DFT results

## AlN(10-10), with one OH on each top Al and one H on each top N, after replacing 4.3 OH per nm² by F, reaction OH(surface) + 1/2 F2(g) → F(surface) + 1/2 O2(g) + 1/2 H2(g), 0.93 nm² supercell
rev-vdW-DF2//r2SCAN+rVV10 results
remark: not checked against measurements; the starting surface has a lower form
ΔE_r averaged over coverage from 0 to this value: -0.71 eV

## initially bare wurtzite ZnO(10-10) with 3.0 O/nm² each replaced by 2 Br, reaction O(surface) + Br2(g) → 2 Br(surface) + 1/2 O2(g), 1.34 nm² supercell
r2SCAN+rVV10 results
remark: not checked against measurements; a rebuilt layer, which a real surface needn't reach
ΔE_r averaged over coverage from 0 to this value: -1.36 eV

## Si0.5Ge0.5(100)-(2×1) with one H per dimer atom, after Br substitution of 0.8 H per nm², reaction H(surface) + 1/2 Br2(g) → Br(surface) + 1/2 H2(g), 1.23 nm² supercell
rev-vdW-DF2//r2SCAN+rVV10 results
remark: r2SCAN+rVV10 missed its lab check on metals; one random arrangement of the alloy
ΔE_r averaged over coverage from 0 to this value: -1.36 eV

## initially bare amorphous HfO2, after replacing 2.5 O per nm² by 2 Br each, reaction O(surface) + 2 HBr(g) → 2 Br(surface) + H2O(g), 1.20 nm² cell
rev-vdW-DF2//r2SCAN+rVV10 results
remark: not checked against measurements; a rebuilt layer, which a real surface needn't reach; one patch of a glass that a learned potential made
ΔE_r averaged over coverage from 0 to this value: -1.72 eV
incremental reaction energy, averaged from 0.8 per nm² up to this coverage: -1.33 eV

## Si(100) slab with H surface coverage of 6.8 atoms per square nanometre, built from the bare p(2×2) surface with buckled dimers, reaction 1/2 H2(g) → H(surface), 1.18 nm² supercell
r2SCAN+rVV10 results
remark: this method missed its lab check on metals
ΔE_r averaged over coverage from 0 to this value: -1.08 eV
incremental reaction energy, averaged from 5.1 per nm² up to this coverage: -1.11 eV

## N-covered Cu(110) at a coverage of 2.8 N atoms/nm², starting from the clean surface, reaction N(g) → N(surface), 0.72 nm² supercell
r2SCAN+rVV10 results
remark: this method missed its lab check
ΔE_r averaged over coverage from 0 to this value: -4.19 eV

## β-Si3N4(10-10) after 0.8 exchange reactions per nm² on the bare surface, each replacing 2 N with 3 O, reaction 2 N(surface) + 3/2 O2(g) → 3 O(surface) + N2(g), 1.32 nm² supercell
r2SCAN+rVV10 results
remark: not checked against measurements; a rebuilt layer, which a real surface needn't reach
ΔE_r averaged over coverage from 0 to this value: -12.71 eV

## Ge(100) slab with F surface coverage of 3.1 atoms per square nanometre, built from the bare p(2×2) surface with buckled dimers, reaction F(g) → F(surface), 1.28 nm² supercell
r2SCAN+rVV10 results
remark: this method missed its lab check on metals
ΔE_r averaged over coverage from 0 to this value: -4.64 eV